Computed values

[scalar-relativistic r2SCAN] Si–Cr pair (neutral atoms, isolated), spin-polarized (unrestricted), lowest state found: net number of unpaired spins at a separation of 1.2 Å = 4, net number of unpaired spins at a separation of 1.3 Å = 4, net number of unpaired spins at a separation of 1.4 Å = 4, net number of unpaired spins at a separation of 1.5 Å = 4
[scalar-relativistic MP2] N–Br pair (neutral atoms, isolated), spin-polarized (unrestricted), lowest state found (remark: less sure, as one determinant describes the pair poorly; unlike r2SCAN's): net number of unpaired spins at a separation of 0.3 Å = 4
[scalar-relativistic CCSD(T)] free pair of neutral magnesium atoms, spin-polarized (unrestricted), lowest state found (remark: unlike r2SCAN's): net number of unpaired spins at a separation of 2 Å = 0.00
[scalar-relativistic MP2] an isolated pair of neutral Fe and Tc atoms, lowest electronic state found, spin-unrestricted (remark: less sure, as one determinant describes the pair poorly; unlike r2SCAN's): net number of unpaired spins at a separation of 1.5 Å = 3, net number of unpaired spins at a separation of 1.8 Å = 1
[scalar-relativistic r2SCAN] an isolated pair of neutral Sr and Nb atoms, lowest electronic state found, spin-unrestricted (remark: spin-contaminated, so the true ground state's may differ): net number of unpaired spins at a separation of 2.2 Å = 5, net number of unpaired spins at a separation of 2.4 Å = 5, net number of unpaired spins at a separation of 2.6 Å = 5
[scalar-relativistic CCSD(T)] an isolated pair of neutral As and Ba atoms, lowest electronic state found, spin-unrestricted (remark: unlike r2SCAN's): net number of unpaired spins at a separation of 0.7 Å = 1
[scalar-relativistic r2SCAN] an isolated pair of neutral H and Rh atoms, lowest electronic state found, spin-unrestricted: net number of unpaired spins at a separation of 0.05 Å = 0.00, net number of unpaired spins at a separation of 0.07 Å = 0.00, net number of unpaired spins at a separation of 0.1 Å = 0.00, net number of unpaired spins at a separation of 0.125 Å = 0.00, net number of unpaired spins at a separation of 0.15 Å = 0.00, net number of unpaired spins at a separation of 0.2 Å = 0.00
[scalar-relativistic CCSD(T)] F–Re pair (neutral atoms, isolated), spin-polarized (unrestricted), lowest state found (remark: unlike r2SCAN's): net number of unpaired spins at a separation of 1.4 Å = 0.00
[scalar-relativistic ωB97M-V] P–K pair (neutral atoms, isolated), spin-polarized (unrestricted), lowest state found (remark: unlike r2SCAN's): net number of unpaired spins at a separation of 0.15 Å = 0.00, net number of unpaired spins at a separation of 0.2 Å = 0.00, net number of unpaired spins at a separation of 0.7 Å = 0.00
[scalar-relativistic r2SCAN] an isolated pair of neutral Ne and Nb atoms, lowest electronic state found, spin-unrestricted: net number of unpaired spins at a separation of 1.8 Å = 5, net number of unpaired spins at a separation of 2 Å = 5, net number of unpaired spins at a separation of 2.2 Å = 5, net number of unpaired spins at a separation of 2.4 Å = 5, net number of unpaired spins at a separation of 2.6 Å = 5
[scalar-relativistic LDA] Fe–Cu pair (neutral atoms, isolated), spin-polarized (unrestricted), lowest state found (remark: unlike r2SCAN's): net number of unpaired spins at a separation of 1.6 Å = 3, net number of unpaired spins at a separation of 1.8 Å = 3, net number of unpaired spins at a separation of 2 Å = 3
[scalar-relativistic r2SCAN] an isolated pair of neutral Ne and W atoms, lowest electronic state found, spin-unrestricted: net number of unpaired spins at a separation of 0.25 Å = 2, net number of unpaired spins at a separation of 0.3 Å = 2, net number of unpaired spins at a separation of 0.35 Å = 2, net number of unpaired spins at a separation of 0.4 Å = 2, net number of unpaired spins at a separation of 0.45 Å = 2, net number of unpaired spins at a separation of 0.5 Å = 2
[scalar-relativistic ωB97M-V] free pair of neutral sulfur atoms, spin-polarized (unrestricted), lowest state found (remark: unlike r2SCAN's): net number of unpaired spins at a separation of 0.4 Å = 2, net number of unpaired spins at a separation of 0.45 Å = 2, net number of unpaired spins at a separation of 0.5 Å = 2, net number of unpaired spins at a separation of 0.6 Å = 2, net number of unpaired spins at a separation of 0.7 Å = 2
[scalar-relativistic PBE0] Mo–Te pair (neutral atoms, isolated), spin-polarized (unrestricted), lowest state found (remark: unlike r2SCAN's): net number of unpaired spins at a separation of 1.5 Å = 2, net number of unpaired spins at a separation of 1.6 Å = 2, net number of unpaired spins at a separation of 1.8 Å = 2
[scalar-relativistic LDA] In–Hf pair (neutral atoms, isolated), spin-polarized (unrestricted), lowest state found (remark: unlike r2SCAN's): net number of unpaired spins at a separation of 1.6 Å = 1
[scalar-relativistic r2SCAN] P–Kr pair (neutral atoms, isolated), spin-polarized (unrestricted), lowest state found: net number of unpaired spins at a separation of 0.5 Å = 3, net number of unpaired spins at a separation of 0.6 Å = 3, net number of unpaired spins at a separation of 0.7 Å = 3, net number of unpaired spins at a separation of 0.8 Å = 3, net number of unpaired spins at a separation of 0.9 Å = 3, net number of unpaired spins at a separation of 1 Å = 1
[scalar-relativistic r2SCAN] He–As pair (neutral atoms, isolated), spin-polarized (unrestricted), lowest state found: net number of unpaired spins at a separation of 0.7 Å = 1, net number of unpaired spins at a separation of 0.8 Å = 1, net number of unpaired spins at a separation of 0.9 Å = 1, net number of unpaired spins at a separation of 1 Å = 1, net number of unpaired spins at a separation of 1.1 Å = 1, net number of unpaired spins at a separation of 1.2 Å = 1
[scalar-relativistic CCSD(T)] K–La pair (neutral atoms, isolated), spin-polarized (unrestricted), lowest state found (remark: less sure, as one determinant describes the pair poorly; unlike r2SCAN's): net number of unpaired spins at a separation of 0.4 Å = 2
[scalar-relativistic r2SCAN] Sc–Y pair (neutral atoms, isolated), spin-polarized (unrestricted), lowest state found: net number of unpaired spins at a separation of 0.25 Å = 2, net number of unpaired spins at a separation of 0.3 Å = 4, net number of unpaired spins at a separation of 0.35 Å = 2, net number of unpaired spins at a separation of 0.4 Å = 2, net number of unpaired spins at a separation of 0.45 Å = 2, net number of unpaired spins at a separation of 0.5 Å = 2
[scalar-relativistic r2SCAN] Al–Os pair (neutral atoms, isolated), spin-polarized (unrestricted), lowest state found: net number of unpaired spins at a separation of 0.25 Å = 1, net number of unpaired spins at a separation of 0.3 Å = 1, net number of unpaired spins at a separation of 0.35 Å = 1, net number of unpaired spins at a separation of 0.4 Å = 1, net number of unpaired spins at a separation of 0.45 Å = 1, net number of unpaired spins at a separation of 0.5 Å = 1
[scalar-relativistic ωB97M-V] He–B pair (neutral atoms, isolated), spin-polarized (unrestricted), lowest state found (remark: unlike r2SCAN's): net number of unpaired spins at a separation of 0.9 Å = 1
[scalar-relativistic r2SCAN] an isolated pair of neutral K and As atoms, lowest electronic state found, spin-unrestricted: net number of unpaired spins at a separation of 0.5 Å = 4, net number of unpaired spins at a separation of 0.6 Å = 4, net number of unpaired spins at a separation of 0.7 Å = 4, net number of unpaired spins at a separation of 0.8 Å = 2, net number of unpaired spins at a separation of 0.9 Å = 0.00, net number of unpaired spins at a separation of 1 Å = 0.00
[scalar-relativistic r2SCAN] an isolated pair of neutral Tc and Lu atoms, lowest electronic state found, spin-unrestricted: net number of unpaired spins at a separation of 0.9 Å = 0.00, net number of unpaired spins at a separation of 1 Å = 0.00, net number of unpaired spins at a separation of 1.1 Å = 0.00, net number of unpaired spins at a separation of 1.2 Å = 0.00, net number of unpaired spins at a separation of 1.3 Å = 0.00, net number of unpaired spins at a separation of 1.4 Å = 0.00
[scalar-relativistic MP2] an isolated pair of neutral Mg and Ga atoms, lowest electronic state found, spin-unrestricted (remark: unlike r2SCAN's): net number of unpaired spins at a separation of 0.7 Å = 3